compound & space group & system & method & result \\
\hline
Nb4Ni & Fmmm & (010) surface, 4.3 Å film & GGA-PBEsol & WF 4.36 eV \\
Mg2Y3Au3In & Amm2 & (010) surface, 6.5 Å film & PET-OMat-S (machine-learned potential) & surface energy per unit area 1.13 J m-2 \\